{"formula": "Cd4Hg3S6Se", "sg": "R3m", "case": "neutral S vacancy (site 6 of 6), 42-atom cell, from the pure elements", "xc": "r2SCAN+D3(BJ)", "formation energy [eV]": 2.2}
{"formula": "orthorhombic Pt2Pd4B (platinum palladium boride)", "sg": "Fddd", "case": "neutral vacancy on the B sublattice, 28-atom simulation cell, with respect to the elemental phases", "xc": "r2SCAN+SOC", "remark": "doubtful: it includes the strain energy of another functional's geometry", "formation energy [eV]": 1.4}
{"formula": "rhombohedral intermetallic Ag4Al3", "sg": "R3", "case": "neutral vacancy on the Al sublattice, 28-atom supercell, Ag-rich conditions", "xc": "HSE06", "remark": "doubtful: it includes the strain energy of another functional's geometry", "formation energy [eV]": 0.2}
{"formula": "tetragonal intermetallic TiRh2Al", "sg": "I4/mmm", "case": "neutral Ti-on-Al antisite, 32-atom simulation cell, with respect to the elemental phases", "xc": "PET-OMAD-S (machine-learned potential)", "formation energy [eV]": 1.1}
{"formula": "tetragonal intermetallic NbMoNi2Al4", "sg": "P-4m2", "case": "neutral Al-on-Ni antisite, 32-atom simulation cell, with respect to the elemental phases", "xc": "MACE-MPA-0 (machine-learned potential)", "formation energy [eV]": -0.6}
{"formula": "tetragonal Ca8Bi5S (calcium bismuth sulfide)", "sg": "I-4", "case": "neutral vacancy on the Bi sublattice (site 1 of 2), 28-atom simulation cell, with respect to the elemental phases", "xc": "WC", "remark": "doubtful: it includes the strain energy of another functional's geometry", "formation energy [eV]": 1.8}
{"formula": "rhombohedral Y2LuAlO6 (yttrium lutetium aluminum oxide)", "sg": "R-3", "case": "neutral H at an interstitial site, 30-atom simulation cell, with respect to the elemental phases", "xc": "r2SCAN+D3(BJ)-ATM", "formation energy [eV]": 3.0}
{"formula": "monoclinic Al3B5N5P3", "sg": "Cm", "case": "neutral B interstitial, 32-atom simulation cell, with respect to the elemental phases", "xc": "rVV10", "remark": "doubtful", "formation energy [eV]": 1.0}
{"formula": "V3Au2", "sg": "I4/mmm", "case": "neutral V vacancy (8-fold site), 25-atom cell, Au-rich", "xc": "PET-OMat-S (machine-learned potential)", "formation energy [eV]": 2.0}
{"formula": "rhombohedral YCd2BiO6 (yttrium cadmium bismuth oxide)", "sg": "R3", "case": "neutral H at an interstitial site, 30-atom simulation cell, with respect to the elemental phases", "xc": "PBEsol", "formation energy [eV]": -0.5}
{"formula": "tetragonal ordered Hf0.5Zr0.5Au", "sg": "P4mm", "case": "neutral Au-on-Hf antisite, 32-atom simulation cell, with respect to the elemental phases", "xc": "r2SCAN", "formation energy [eV]": 1.5}
{"formula": "trigonal Sn2Sb2Se5", "sg": "P-3m1", "case": "neutral vacancy on the Sb sublattice, 36-atom simulation cell, with respect to the elemental phases", "xc": "rVV10", "formation energy [eV]": 1.5}
{"formula": "triclinic Tl2SiSe3", "sg": "P-1", "case": "neutral vacancy on the Se sublattice (site 2 of 3), 36-atom simulation cell, with respect to the elemental phases", "xc": "optB86b-vdW", "remark": "doubtful: it includes the strain energy of another functional's geometry", "formation energy [eV]": 1.9}
{"formula": "cubic intermetallic AgAuSn", "sg": "F-43m", "case": "neutral vacancy on the Au sublattice, 24-atom simulation cell, with respect to the elemental phases", "xc": "r2SCAN", "formation energy [eV]": 0.9}
{"formula": "monoclinic intermetallic NiAgCu2Al6", "sg": "Cm", "case": "neutral vacancy on the Al sublattice (site 4 of 6), 30-atom simulation cell, with respect to the elemental phases", "xc": "r2SCAN", "formation energy [eV]": 0.9}
{"formula": "LiAgAl2Se4", "sg": "I-42m", "case": "neutral Ag-on-Al antisite, 40-atom cell, from the pure elements", "xc": "SevenNet-l3i5 (machine-learned potential)", "formation energy [eV]": 2.5}